Crystal	Case	Functional	Remark	Result
a free-standing (111) film of 2 cation layers cut from polar orthorhombic (Pca21) HfO2	polar axis c, 1×2 cell, with 1 × (O²⁻ added on the positive face and O²⁻ taken off on the negative face) per 90 Å² cell, faces named by its polarization as cut	one-shot HSE06 on r2SCAN+rVV10 orbitals and geometries	not checked against measurements; the film left that phase as it relaxed, and what it became depends on the search	surface excess energy per unit area relative to the parent crystal, averaged over both sides 1.054 J/m²; E − E(bulk monoclinic P21/c) 810.8 meV per cation; total-energy difference from the pristine slab per charge pair introduced at the surfaces (negative = stabilizing) -1.961 eV
polar o-phase (Pca21) Hf0.5Zr0.5O2 (001) film with 4 layers of metal ions and vacuum on both sides	polar axis c, Hf and Zr in alternate planes, with 2 H2O taken up on each face per 26 Å² cell	HSE06 on r2SCAN+rVV10 geometries	not checked against measurements; includes the effect of the field from its faces' net charge; it may have no barrier to the lower form; only metastable	surface excess energy per unit area relative to the parent crystal and gaseous H2O at 0 K, averaged over both sides 0.086 J/m²; total energy referenced to the bulk monoclinic (P21/c) crystal and isolated H2O molecules at T = 0 K 102.8 meV per cation
a free-standing (011) film of 8 cation layers cut from polar orthorhombic (Pca21) ZrO2	polar axis c, with 3 × (O replaced by 2 F) on each face per 38 Å² cell	r2SCAN+rVV10	not checked against measurements; includes the effect of the field from its faces' net charge	surface excess energy per unit area, averaged over the top and bottom surfaces and referenced to the crystal and free HF and H2O at 0 K -0.821 J/m²; total energy referenced to the monoclinic (P21/c) bulk crystal and isolated HF and H2O at T = 0 K -207.6 meV per cation
unsupported w-ZnO(0001) film (P6_3mc, 6 cation layers)	2×2 cell, with 1 × (OH⁻ added on the positive face and H⁺ added on the negative face) per 36 Å² cell	r2SCAN+rVV10	not checked against measurements; unsure, as the film's gap is nearly or fully closed in r2SCAN+rVV10; includes the effect of the field from its faces' net charge	surface excess energy per unit area relative to the parent crystal and gaseous H2O at 0 K, averaged over both sides 1.187 J/m²; formation energy from bulk wurtzite (P63mc) and free H2O molecules at 0 K 223.1 meV per cation